With optB88-vdW, we obtain for NbB$_{4}$ in Immm, no. 71 a DOS within ~0.2 eV of E$_{F}$ of 0.309 states/eV per atom.
With MS-PBEl, we obtain for AgCu$_{3}$Al$_{3}$ in I4mm, no. 107 (on the lattice of AgCu3In3) a DOS within ~0.2 eV of E$_{F}$ of 0.361 states/eV per atom.